Crystal & Symmetry & Case & Theory & Remark & Result \\
\hline
2H-WSe$_2$ & #194 & pair made of a substitutional Cl impurity at the Se site and a substitutional Cl impurity at the Se site, 2H polytype, at the measured lattice, charge 0 & r2SCAN meta-GGA & - & mean Bader charge per atom for 3 W atoms lying 1.7 Å from the defect center 1.08 e; mean Bader charge per atom for 11 Se atoms lying 3.6 Å from the defect center -0.53 e; mean Bader charge per atom for 3 W atoms lying 3.8 Å from the defect center 1.09 e \\
NH$_2$/NH-terminated a-Si$_3$N$_4$ (4.3 NH$_2$ nm⁻², 4.3 NH nm⁻²) & - & W atom (in C6O6W; bonded to 6 C) of reacted W(CO)6 (inserted into a surface Si-N bond), coverage 0.86 per nm² & r2SCAN on r2SCAN+rVV10 geometries & one small patch, and a learned potential made the glass; the surface is metastable, as it has a lower form; other products may be lower & net Bader charge of the tungsten atom in the ground state 1.56 e; Bader charge on core-ionised W, counting the hole's positive charge 1.28 e; increase in the adsorbate's Bader electron population with the core hole (an overestimate of the charge transfer) 0.15 \\
orthorhombic Hf$_{0.5}$Zr$_{0.5}$O$_2$ sandwiched between W(001) electrodes with 6.0 additional O atoms/nm² & - & W atom (bonded to 1 O at 2.02 Å and 9 W at 2.57 to 3.42 Å; in the electrode's outer plane that the polarization points towards) in a stack & r2SCAN meta-GGA & one small model of the interface; the stack has a lower, rebuilt form & ground-state net Bader charge on the tungsten atom 0.36 e \\
pristine tungsten (110) substrate & - & surface W atom (bonded to 10 W, and to O, C and Mo of the adsorbate; 0.1 Å above the adsorbate-free surface's top heavy atom) beside the adsorbed product of the step Mo(CO)6 → Mo(CO)5* + CO*, coverage 0.88 per nm² & r2SCAN on r2SCAN+rVV10 geometries & the product may have lower forms & net Bader charge of the tungsten atom in the ground state 0.28 e; Bader charge on core-ionised W, counting the hole's positive charge -0.28 e \\
tungstenite (WS$_2$) & #194 & substitutional C impurity at the S site, 2H polytype, at the measured lattice, charge 0, atom: W with 1 C at 2.02 Å and 5 S at 2.41 to 2.44 Å, 2.0 Å from the defect & r2SCAN meta-GGA & - & net Bader charge on W in the ground state 1.45 e; Bader charge difference Δq of W (defective minus pristine crystal) 0.07 e \\